Calculated properties

Calculations on the reaction Al(CH3CH(CH2)CH3)* + H* → Al* + CH3CH(CH3)CH3* on Al-terminated RuAl(100) with optB88-vdW//rev-vdW-DF2 (remark: this method puts whole depositions too far uphill) yield a reaction energy for separately adsorbed reactants and products of -0.36 eV.

With optB88-vdW//rev-vdW-DF2, we obtain for dissociation of adsorbed cyclo[C(CHCH3)CHCH(O)CHCHCH] into cyclo[C(CHCH2)CHCH(O)CHCHCH]* and H* on Mo(111) (remark: not checked against measurements) a reaction energy for separately adsorbed reactants and products of -0.29 eV.

Calculations on the decomposition of adsorbed BOC(CH3)(CHC(CH3)(O)) to adsorbed acetylacetonate and adsorbed atomic boron on the (0001) surface of cobalt (acac: acetylacetonate) with r²SCAN+rVV10//rev-vdW-DF2 (remark: not checked against measurements) yield a reaction energy for separately adsorbed reactants and products of 0.81 eV.

With RPBE//rev-vdW-DF2, we obtain for the reaction NH2NH* → NHNH* + H* on Rh(111) (remark: not checked against measurements) a reaction energy for separately adsorbed reactants and products of 0.29 eV.

Calculations on the reaction Hf-O + NH3 → Hf-NH2 + H-O of one molecule with one Hf-O bond in amorphous phase of HfO2 (scission of a representative 2.25 Å bond, with 6 O around the attacked hafnium and 3 Hf around the leaving oxygen, whose other bonds lie 106° and 140° from it) with rev-vdW-DF2 on r²SCAN+rVV10 geometries (remark: the same calculation in r2SCAN+rVV10 missed its lab check on reaction energies; a learned potential made the glass; other bonds change too; the search is unsure in glasses with a metal; the attacked bond doesn't fully break) yield an energy of the product minus that of the free molecule plus the empty glass of 1.49 eV.

With PBE0-D3(BJ) on r²SCAN+rVV10 geometries, we obtain for the reaction Si-CH3 + HF → Si-F + CH4 of one molecule with one Si-CH3 bond in amorphous porous organosilicate (SiCOH) with a 2:3 molar ratio of methyl groups to silicon (Si27C18O45H54 structural model) (at one 1.84 Å bond picked for a low transition state, with the attacked Si bonded to O at 1.62, O at 1.62, O at 1.63 and C at 1.84 Å, and the leaving C to H at 1.09, H at 1.09, H at 1.10 and Si at 1.84 Å at angles of 110°, 111° and 111° to the bond) (remark: the same calculation in r2SCAN+rVV10 missed its lab check on reaction energies; the glass is a bond-switching model) a ΔE_r (free gas + empty glass → reacted glass + free gaseous byproduct, < 0 if favorable) of -1.45 eV.

Calculations on the reaction Ti(N(CH3)2)2Cp(NH)* → Ti(N(CH3)2)Cp(NH)* + N(CH3)2* on N/Ti-terminated TiN(100) with r²SCAN+rVV10//rev-vdW-DF2 (remark: this method puts whole depositions too far uphill) yield a reaction energy for separately adsorbed reactants and products of -0.65 eV.

Calculations on the reaction SiCH2CHCH2* → CH2CHCH2* + Si* on Ni/Si-terminated NiSi(111) with optB88-vdW//rev-vdW-DF2 (remark: not checked against measurements; a pose that displaces a surface atom is lower) yield a reaction energy for separately adsorbed reactants and products of -0.88 eV.